When hexagonal Mo$_{4}$NiGaC$_{2}$ (P-6m2) is calculated with LDA, the density of states within about 0.2 eV of the Fermi level is 0.817 states/eV per atom.
When tetragonal Rh$_{2}$CoPb (I4/mmm) (under +3% shear between [001] and [100]) is calculated with PBEsol, the density of states within about 0.2 eV of the Fermi level is 1.106 states/eV per atom, the mean Fermi velocity is 2.501 10⁵ m/s, the spin polarisation near the Fermi level is -54.77 %, the largest spin moment on one atom is 1.758 μB, the energy relative to the unstrained cell is 3.700 meV/atom and the shear stress is 2.634 GPa.
When tetragonal RuPt (P4/mmm) (under +2.25% shear between [001] and [100]) is calculated with LDA (VWN), the density of states within about 0.2 eV of the Fermi level is 1.387 states/eV per atom and the mean Fermi velocity is 4.692 10⁵ m/s.
When eta-AuSn4 (Ccce) (started as Aea2) is calculated with PBEsol, the density of states within about 0.2 eV of the Fermi level is 0.443 states/eV per atom and the energy relative to the Ccce structure is 0.000 meV/atom.
We ran PBEsol on trigonal Fe$_{3}$CoPdMn (P3m1) (under 20 GPa) and found that its density of states within about 0.2 eV of the Fermi level is 1.274 states/eV per atom, its spin polarisation near the Fermi level is 1.00 % and its largest spin moment on one atom is 2.240 μB.
When cubic Lu$_{3}$InC (Pm-3m) is calculated with BLYP, the density of states within about 0.2 eV of the Fermi level is 0.144 states/eV per atom.
When tetragonal La$_{4}$Ag$_{3}$Au (P4/mmm) (under 1 GPa) is calculated with r2SCAN, the density of states within about 0.2 eV of the Fermi level is 0.890 states/eV per atom.
We ran r2SCAN on rhombohedral Pb$_{2}$CGe (R3m) (-0.75% [0001] uniaxial strain) and found that its density of states within about 0.2 eV of the Fermi level is 0.216 states/eV per atom, its mean Fermi velocity is 5.565 10⁵ m/s, its energy relative to the unstrained cell is 0.452 meV/atom and its uniaxial stress, positive in tension is -0.720 GPa.
We ran MVS on monoclinic Co$_{4}$NiPt$_{4}$Cu (Cm) (under 6 GPa) and found that its density of states within about 0.2 eV of the Fermi level is 0.823 states/eV per atom, its spin polarisation near the Fermi level is -66.83 % and its largest spin moment on one atom is 2.086 μB.
We ran HSE06 on ReAu3Cu (C2/c) (-3% biaxial strain in the (100) plane) (remark: doubtful: the cells may differ in a second way, such as a distortion that only some of them made, so their differences needn't come from the stated change) and found that its density of states within about 0.2 eV of the Fermi level is 0.265 states/eV per atom, its spin polarisation near the Fermi level is 24.60 %, its largest spin moment on one atom is 2.276 μB, its energy relative to the unstrained cell is 14.66 meV/atom and its mean in-plane stress, positive in tension is -6.099 GPa.
When tetragonal Ti$_{4}$RuAu (P4/mmm) (+2.4% [001] uniaxial strain) is calculated with MS-PBEl, the density of states within about 0.2 eV of the Fermi level is 0.554 states/eV per atom.
When orthorhombic FeNi$_{5}$ (Cmmm) (lattice fixed to that of FePd$_{5}$) is calculated with mBEEF, the density of states within about 0.2 eV of the Fermi level is 0.705 states/eV per atom, the spin polarisation near the Fermi level is -58.14 % and the largest spin moment on one atom is 3.385 μB.